1. RuH<sub>3</sub> (Pm-3m, #221), keeping the FeH<sub>3</sub> lattice: r²SCAN (remark: doubtful) Debye temperature from elastic wave velocities 896.7 K
2. InGa<sub>2</sub>Al<sub>3</sub>Sb<sub>6</sub> (R3, #146): PBEsol Debye temperature from elastic wave velocities 251.5 K
3. ordered Cd<sub>0.75</sub>Hg<sub>0.25</sub>Se (R3m, #160): HSE06 Debye temperature from elastic wave velocities 179.5 K
4. Be3Cd3SeTe5 (P3m1): r²SCAN Debye temperature from elastic wave velocities 218.5 K
5. HfRh (P4/mmm), on the lattice of TiRh: HSE06 Debye temperature from elastic wave velocities 300.3 K [measured: unstrained HfRh (phase not stated): Debye temperature = 270 K (calorimetric, annealed 3 h at 1600 C)]
6. CaSb<sub>4</sub> (P2<sub>1</sub>/c, #14): r²SCAN Debye temperature from elastic wave velocities 162.7 K
7. TiNb<sub>3</sub>P<sub>4</sub> (Pmm2, #25): r²SCAN Debye temperature from elastic wave velocities 514.9 K
8. Y<sub>4</sub>SnBiS<sub>2</sub> (P2/m, #10): HSE06 Debye temperature from elastic wave velocities 293.9 K
9. Ag<sub>7</sub>Bi<sub>3</sub> (C2/m, #12): PBEsol Debye temperature from elastic wave velocities 146.5 K
10. Ga<sub>5</sub>C<sub>3</sub>N (P6<sub>3</sub>mc, #186): r²SCAN Debye temperature from elastic wave velocities 596.2 K
11. K<sub>2</sub>HgTiSe<sub>4</sub> (I-42m, #121): r²SCAN Debye temperature from elastic wave velocities 187.4 K
12. Mg<sub>2</sub>CuAlSe<sub>4</sub> (I-42m, #121): vdW-DF Debye temperature from elastic wave velocities 258.9 K
13. CrAl (P4/nmm, #129): r²SCAN Debye temperature from elastic wave velocities 675.5 K
14. MnCo<sub>2</sub>In (Fm-3m, #225): PBEsol Debye temperature from elastic wave velocities 393.6 K
15. Ga<sub>4</sub>Al<sub>4</sub>P<sub>5</sub>As<sub>3</sub> (Pmm2, #25): GFN1-xTB (tight binding) Debye temperature from elastic wave velocities 352.9 K
16. ordered Sn<sub>0.2</sub>Si<sub>0.8</sub> (I4<sub>1</sub>/amd, #141): LDA Debye temperature from elastic wave velocities 463.9 K